Computed values

LAK predicts that SrFePtP2 (I-4m2) has a N(E) within ~0.2 eV of E_F of 0.459 states/eV per atom.
DFT (r2SCAN) gives TaVCo₆ (#65) (remark: doubtful; without LO-TO splitting) a highest phonon wavenumber at q = 0 (without LO–TO splitting) of 256 1/cm.
DFT-PBEsol predicts that La₄Se₃SCl₄ (#6) (-1.2% biaxial strain in the (001) plane) (remark: doubtful) has a one-third of the trace of the high-frequency dielectric tensor of 7.156 and a mean long-wavelength refractive index of 2.675.
CHGNet 0.3.0 (machine-learned potential) predicts that Zn₃SSeTe (#8) has a volume per atom of 24 A^3/atom.
hybrid DFT (HSE06) gives NiMgZn5 (P4/mmm) a N(E) within ~0.2 eV of E_F of 0.263 states/eV per atom.
DFT-PBEsol gives Hf₂RuN₃ (#71) a K_0 of 290 GPa.
DFT (r2SCAN) predicts that Cs2NaFeCl6 double perovskite (Fm-3m) (+0.75% shear strain between [001] and [110]) has a magnetization M of 0.5 μB/atom.
DFT-PBEsol predicts that In₂AlGaSe₄ (#121) (on the lattice of In2AlGaTe4) has a lowest zone-center optical phonon frequency (negative if imaginary) of -41.23 1/cm.
PET-OMat-S+D3(BJ) (machine-learned potential) predicts that MgZn₂SeTe₂ (#156) has a volume per atom of 28 A^3/atom.
GW (G0W0 from r2SCAN) gives Ca2In4SO7 (R3m) a theoretical lowest direct bandgap of 3.021 eV.
vdW-DF2 gives TaW2MoP4 (Pmm2) a theoretical band gap of 0.0 eV.
DFT-PBEsol predicts that MgK2ZnH2F4 (I4/mmm) has a one-third of the trace of the high-frequency dielectric tensor of 2.568, a mean long-wavelength refractive index of 1.603 and a signed birefringence (n_ε − n_ω) of 0.070.
LAK predicts that LaTa₂Ru₃ (#123) has a volume per atom of 19 A^3/atom.
WC predicts that B₂NP (#26) (+1.2% biaxial strain in the (001) plane) has a theoretical band gap of 0.9 eV.
MACE-MPA-0 (machine-learned potential) predicts that AgIn₃As₂S₂ (#115) (at 4.5 GPa) has a lowest zone-center optical phonon frequency (negative if imaginary) of 34.88 1/cm.
DFT-PBEsol predicts that SrRuCdH₆ (#8) (remark: doubtful: it relaxed to a cell whose proportions differ from the given one's by over 8%) has a transverse wave speed c_T in a polycrystalline solid of 2.242 km/s and a Debye temperature from elastic wave velocities of 335.4 K.